Simulation summary

Compound; Case; Functional; Remark; Result
gas-phase reaction cyclo[C(CH2CH3)CH2CH2CHCHCH] → cyclo[C(CHCH3)CH2CHCHCHCH] + H2; -; ωB97M-V//PBE0-D3(BJ); not checked against measurements; reaction enthalpy Δ_rH at T = 298 K 110.5 kJ mol⁻¹
the gas-phase reaction SiBr3N(CH3)2 → SiBr2N(CH3)2 + Br; -; CCSD(T)//PBE0-D3(BJ); not checked against measurements; reaction enthalpy Δ_rH at T = 298 K 377.8 kJ mol⁻¹
gas-phase reaction Al(CH2CHCH2)Cl2 → AlCl2 + CH2CHCH2; -; optB88-vdW//PBE0-D3(BJ); not checked against measurements; reaction enthalpy Δ_rH at T = 298 K 249.6 kJ mol⁻¹
ligand redistribution HfF4(g) + Si2H6(g) → HfHF3(g) + SiH3SiH2F(g); -; CCSD(T)//ωB97X-D3(BJ); not checked against measurements; enthalpy change of the reaction at 298 K 98.9 kJ mol⁻¹
gas-phase reaction Hf(N(CH3)2)3Cp + SiH3OH → Hf(N(CH3)2)3(OSiH3) + CpH; "second reactant: a molecular model of a lone silanol, in its smallest model; surface modeled: silica"; ωB97M-V//ωB97X-D3(BJ); not checked against measurements; "enthalpy change of the reaction at 298 K -13.0 kJ mol⁻¹; Δ_rG(100 °C, 1 bar) -23.9 kJ mol⁻¹; Δ_rG(200 °C, 1 bar) -25.5 kJ mol⁻¹; Δ_rG(300 °C, 1 bar) -26.7 kJ mol⁻¹; Δ_rG(400 °C, 1 bar) -27.6 kJ mol⁻¹"
the gas-phase protolysis RhCl(CO)2 + N2H4 → Rh(NH2NH)(CO)2 + HCl; -; CCSD(T)//ωB97X-D3(BJ); the same calculation in ωB97M-V missed its lab check on transition metals' reaction enthalpies; enthalpy change of the reaction at 298 K -19.2 kJ mol⁻¹
gas-phase reaction AlCl2(OEt) → AlHCl2 + MeCHO; -; ωB97M-V//PBE0-D3(BJ); not checked against measurements; "reaction enthalpy ΔH_r at T = 298 K 188.5 kJ mol⁻¹; ΔG (298 K, 1 bar) 142 kJ mol⁻¹; ΔG (500 K, 1 bar) 108 kJ mol⁻¹; ΔG (700 K, 1 bar) 73 kJ mol⁻¹"
gas-phase protolysis RhCp(CO)2 + N2H4 → Rh(NH2NH)(CO)2 + CpH; -; CCSD(T)//ωB97X-D3(BJ); the same calculation in ωB97M-V missed its lab check on transition metals' reaction enthalpies; enthalpy change of the reaction at 298 K 95.1 kJ mol⁻¹